Simulation summary

Within DFT (PBEsol), FeAcKH$_{6}$ (space group P3m1, #156) (remark: doubtful) is found to have a one-third of the trace of the high-frequency dielectric tensor of 6.641 and a zero-frequency electronic refractive index (directional average) of 2.577. Cs$_{3}$SbO$_{4}$ (space group Imm2, #44) was studied in r2SCAN meta-GGA, where its average electron effective mass equals 0.44 m0.